Q: What does r²SCAN give for Ti₂SiO₅ [#141] (remark: the crystal is unstable)?
A: The energy given off in reacting with ice is 1.51 eV per molecule.

Q: What does r²SCAN give for BaSiP₂O₈ [#12]?
A: The energy given off in reacting with ice is 0.09 eV per molecule and the mass that the first step takes up from ice is 10.1 %.

Task: estimate the r²SCAN+U result for CrBeP₂O₇ [#4] (remark: the crystal is unstable).
Answer: energy given off in reacting with ice 1.69 eV per molecule

Q: What does r²SCAN give for rock-salt CaO [Fm-3m]?
A: The energy given off in reacting with ice is 0.52 eV per molecule and the mass that the first step takes up from ice is 32.1 %.